First-principles data

1. ThBrCl (space group P21/m), sheet, 1 layer: TASK computed band-gap energy 0.00 eV
2. Fe2PdNi (space group I4/mmm), (100) surface, 9.0 Å film: rMS-RPBEl (remark: doubtful: it includes the strain energy of another functional's geometry) surface formation energy 2.16 J m⁻²
3. CsHSe (space group R3m, rhombohedral): sX-LDA computed min. direct gap 3.134 eV, harmonic average of the effective mass of holes over crystal directions 0.873 m₀
4. iron germanide Fe13Ge3 (space group Pm-3m, cubic): r2SCAN electronic density of states near the Fermi level (within about 0.4 eV) 0.637 states/eV per atom, DOS spin polarization near E_F -44.73 %, maximum atom-resolved spin moment 2.882 μ_B
5. D024 TiPd3, point defect As_Pd (site 2 of 2), 1 out of 36: r2SCAN substitution energy E_sub 1.35 eV
6. calcium titanium fluoride CaTiF6 (space group Fm-3m, cubic), (001) face, film 8.2 angstroms in thickness: LDA surface formation energy 0.37 J m⁻²
7. intermetallic Y2PdCuAl4 (space group Amm2, orthorhombic): HSE06 (remark: doubtful: it includes the strain energy of another functional's geometry) formation energy per atom -0.73 eV/atom
8. platinum titanium silicide Pt4TiSi3 (space group Cmm2, orthorhombic): HSE06 computed band-gap energy 0.00 eV
9. rubidium calcium silver fluoride Rb2CaAgF6 (space group P4/mmm, tetragonal): PBEsol electronic density of states near the Fermi level (within about 0.4 eV) 0.220 states/eV per atom
10. intermetallic La3RuIn (space group P6_3/mmc, hexagonal), (10-10) face, film 19.5 angstroms in thickness: HSE06 (remark: doubtful: it includes the strain energy of another functional's geometry) surface formation energy 0.61 J m⁻²
11. LaRh6Sn4 (space group P-6m2), Pb substituting for Sn (9-fold site), 1 in 12: HSE06 substitution energy E_sub 1.38 eV
12. intermetallic Ta2Re3W2 (space group Cm, monoclinic): PET-OMAD-S (machine-learned potential) bulk modulus B_0 291 GPa